Calculated properties

HSE06 on r²SCAN+rVV10 geometries predicts that a free-standing (110) film of 4 cation layers cut from rutile (P42/mnm) TiO2 (at +2% biaxial strain, bare) (remark: not checked against measurements; these methods wrongly put other TiO2 phases below rutile) has an energy relative to the bulk rutile (P42/mnm) phase without strain of 208.4 meV per cation and an energy of the equally strained crystal that it was cut from relative to the bulk rutile (P42/mnm) phase without strain of 56.5 meV per cation.